{"compound": "CaScSb", "space_group": "P4/nmm", "system": "neutral interstitial antimony (Sb_i), 24 atoms per supercell, pure elements as reference", "method": "HSE", "remark": "doubtful: it includes the strain energy of another functional's geometry", "formation energy [eV]": 2.50}
{"compound": "Ca2YAg", "space_group": "P4mm", "method": "r²SCAN", "lattice constant a [Å]": 3.689, "lattice constant c [Å]": 9.519}
{"compound": "BeCdGe2As4", "space_group": "I-4", "system": "indium substitutional on cadmium (InCd), 1 out of 5", "method": "MACE-MPA-0 (machine-learned potential)", "substitution energy [eV]": 0.07}
{"compound": "VCoNi", "space_group": "Imm2", "method": "RPA@PBEsol", "remark": "doubtful: it includes the strain energy of another functional's geometry", "energy of mixing from VNi2 and VCo2 in the Immm structure [meV/atom]": 40.3}